DFT results

According to HSE06-D3(BJ)//r²SCAN+rVV10, the reaction Ru(CO)3(tmm·H)* + H2 → RuH(CO)3(tmm·H)* + H* (with that H on an atom that held the fragment, and then RuC7H8O3 leaves to the gas) on OH-terminated a-TiO2 (4.1 groups/nm²) following O–H* + Ru(tmm)(CO)3(g) → O–Ru(CO)3(tmm·H)* (1.46 nm² supercell) (remark: not checked against measurements; one patch of a glass that a learned potential made) has a final-state energy with products adsorbed, relative to reactants at infinite separation of -0.56 eV, a net reaction energy with reactants and products at infinite separation of 0.52 eV and a desorption energy of the gaseous by-product of 1.08 eV.

At the HISS level, titanium on the silicon site next to a carbon vacancy defect in 4H-SiC (C_h–Si_k site pair, total magnetization 1 μ_B (q = +1) and 0 μ_B (q = 0)) (remark: the spin is unsure; a lower electronic state was found; such values missed their lab check) shows a lattice relaxation energy in charge state +1, starting from the relaxed structure of charge state 0 of 0.53 eV, a mean number of phonons emitted (Huang–Rhys factor) on relaxing in charge state +1 from the charge 0 geometry of 12, an effective phonon energy ħΩ in charge state +1, along the +1/0 configuration coordinate of 38 meV, a lattice relaxation energy in charge state 0, starting from the relaxed structure of charge state +1 of 0.58 eV, a mean number of phonons emitted (Huang–Rhys factor) on relaxing in charge state 0 from the charge +1 geometry of 12 and an effective phonon energy ħΩ in charge state 0, along the +1/0 configuration coordinate of 44 meV.

At the transition-state theory on r²SCAN+rVV10 level, the reaction WCl5 → WCl4* + Cl* at a full inhibitor layer of bis(dimethylamino)dimethylsilane (bound by SiMe2(NMe2)2 → SiC4H12N* + C2H6N*; 1.3 per nm²), less one molecule per cell, on bare (110) face of tungsten (1.48 nm² supercell, gas pressure 10 Pa) (remark: not checked against measurements; from a constrained structure, not a true saddle; other bonds change too; with estimated vibrations) shows a log10 of the net turnover frequency in s⁻¹ at 250 °C, neglecting competing reactions of 4.1, a log10 of the net turnover frequency in s⁻¹ at 400 °C, neglecting competing reactions of 4.0 and a log10 of the net turnover frequency in s⁻¹ at 550 °C, neglecting competing reactions of 4.0.

According to r2SCAN, Ru_i in amorphous InGaZnO4 (total charge +4, sample mean over the set of cells) (remark: not checked against measurements; a learned potential made the glass; a lower path may be missing) has an Em (10 Å, from lowest-energy site) of 4.67 eV.

At the r2SCAN level, an O atom (bonded to 1 In, 1 Ga and 2 Zn; 2.92 Å from the defect) at an O vacancy holding one H (charge -1; as H on metal; the missing O was bonded to 1 In, 1 Ga and 2 Zn; nearest metals Ga at 1.9 Å, Zn at 2.0 Å, Zn at 2.3 Å, In at 2.9 Å and Zn at 3.5 Å) in amorphous indium gallium zinc oxide with an atomic ratio of In:Ga:Zn = 1:3:6 (remark: such values missed their lab check; a learned potential made the glass; it may ionize in a larger cell; metals trap two of the electrons, and in HSE06 such forms are almost never as stable as charge +1) shows a C_Q(¹⁷O) of -2.01 MHz and a ηQ of 0.77.

According to optB88-vdW//r²SCAN+rVV10, the reaction [C4H10O3P]* + MoO2Cl2 → Cl* + [C4H10O3P]MoO2Cl* at a full inhibitor layer of butylphosphonic acid (bound by BuPO3H2 → PC4H10O3* + ½ H2; 5.4 per nm²) on bare (111) face of copper (1.48 nm² supercell) (remark: not checked against measurements; a higher saddle may lie on the way; from a constrained structure, not a true saddle; the top may be a constrained point on the way into the layer) has a TS energy relative to separated reactants of 1.25 eV.

According to transition-state theory on rev-vdW-DF2//r²SCAN+rVV10 (no better than guessing on published processes), the initial uptake of tetrakis(dimethylamido)hafnium after the inhibitor trimethylamine (100 Pa; a full layer wherever it stays) on bare ruthenium(0001) versus amorphous HfO2, OH coverage 6.7 nm⁻² (at 10 Pa precursor) (remark: this method missed its lab check on sticking probabilities; first steps on ideal surfaces, not a film's selectivity; one patch of a glass that a learned potential made; this approach missed its lab check on selectivity; uptake on Ru(0001) may be too high) has a log10 uptake rate on Ru(0001) minus log10 uptake rate on HfO2 at 150 °C of -17.9, a log10 uptake rate on Ru(0001) minus log10 uptake rate on HfO2 at 250 °C of -16.5 and a log10 uptake rate on Ru(0001) minus log10 uptake rate on HfO2 at 350 °C of -15.4.

At the ωB97X-D3(BJ) level, gaseous ReMe⁺ (sextet, cation of: methylrhenium) shows a zero-point vibrational energy (ZPVE) of 0.948 eV, a lowest harmonic vibrational wavenumber of 574 cm-1 and a maximum harmonic vibrational wavenumber of 3130 cm-1.

At the LAK on r²SCAN geometries level, an In atom (bonded to 5 O at 2.08 to 2.25 Å) in amorphous indium gallium oxide with an atomic In:Ga ratio of 1:2 (quenched, defect-free, sample ID 2) (remark: such values missed their lab check, which had only other elements; a learned potential made the glass) shows a ¹¹⁵In quadrupolar coupling constant C_Q of -252 MHz.

At the ωB97M-V//ωB97X-D3(BJ) level, the gas-phase dissociation SiMe2(OiPr)⁻ → SiMe(OiPr) + CH3⁻ (remark: not checked against measurements) shows a D(0 K) of 3.08 eV.

At the r²SCAN on r²SCAN+rVV10 geometries level, a surface O atom (bonded to H and Si, and to Al of the adsorbate; donating an H bond to O; level with the adsorbate-free surface's top heavy atom) beside the adsorbed product of the step O-AlMe(OiPr)* + O3 → O-Al(OiPr)(OOOMe)* (earlier: AlMe2(OiPr) monomer binds at O-H and loses Me as CH4) on (101) surface of α-cristobalite SiO2 with a single-silanol density of 4.9 nm⁻² (adsorbed at an areal density of 0.61/nm²) (remark: the product may have lower forms) shows a net Bader charge of the oxygen atom in the ground state of -1.56 e and a q_Bader(O) with the core hole (hole charge included) of -0.91 e.

At the r²SCAN on r²SCAN+rVV10 geometries level, a Ru atom (in C5H5Ru; bonded to 5 C, and to 2 N of the surface) of the adsorbed product of the step N-H* + RuCp2 → N-Ru(C5H5)* + CpH on β-Si3N4(0001) slab terminated by 6.0 NH2 and 6.0 NH per square nanometer of surface (adsorbed at an areal density of 0.67/nm²) (remark: the product may have lower forms) shows a net Bader charge of the ruthenium atom in the ground state of 0.67 e, a q_Bader(Ru) with the core hole (hole charge included) of 0.49 e and a ΔN_Bader of the adsorbate (core-hole state minus ground state, overestimates charge transfer) of 0.51.